compound  space group  system  theory  log10 valence-band hole density (cm⁻³, T = 700 K)  Fermi energy E$_F$ above the valence band maximum at 700 K [eV]
Ba4PtO6  R-3c  put: acceptor, on: cation, density: 19, kelvin: 700, level: hse06-edges  py-sc-fermi, on r2SCAN's energies with HSE06's band edges  17.3  0.41